At the r2SCAN level, the (111) RuGe2 surface [C2/m, No. 12] shows an E_surf of 1.4 J/m^2.

At the r2SCAN level, WFeP [P-62m, No. 189] shows a calculated Eg of 0.0 eV.

According to r2SCAN+U, Cs5Fe3O6 [P212121, No. 19] has a ΔHf of -1.6 eV per atom.

According to r2SCAN, CoRhO3 [R3c, No. 161] has a total magnetic moment per atom of 0.0 μB per atom.